Calculated properties

Zn2SnSe4 (space group I-42m) was studied in r²SCAN+rVV10, where its G-modulus equals 23.0 GPa, its Young's modulus E equals 58.0 GPa, its Poisson's ratio equals 0.26, its theoretical density equals 5.32 g/cc, its inverse volume compressibility equals 40.2 GPa and its universal anisotropy factor A_U equals 1.0.
Sr2Cu2S3 (space group C2/m, no. 12) was studied in DFT (r2SCAN), where its G-modulus equals 24.0 GPa, its Young's modulus E equals 59.9 GPa, its Poisson's ratio equals 0.25, its theoretical density equals 4.21 g/cc, its inverse volume compressibility equals 30.6 GPa and its universal anisotropy factor A_U equals 3.0.
Within r²SCAN+rVV10, CaLaAuTe3 (space group P21/m) is found to have a G-modulus of 17.1 GPa, a Young's modulus E of 44.8 GPa, a Poisson's ratio of 0.31, a theoretical density of 6.64 g/cc, an inverse volume compressibility of 38.5 GPa and a universal anisotropy factor A_U of 0.67.
Within DFT (r2SCAN), α-ThSi2-type LaGe2 (space group I41/amd) is found to have a G-modulus of 17.0 GPa, a Young's modulus E of 47.1 GPa, a Poisson's ratio of 0.39, a theoretical density of 6.52 g/cc, an inverse volume compressibility of 69.5 GPa and a universal anisotropy factor A_U of 1.2. When it is measured, the density is 7.059 g/cm³ (α-ThSi2 type, pycnometric).